Computed values

We ran r²SCAN on BeO2Zn (Pmc21) and found that its volume is 9.1 Å³ per atom.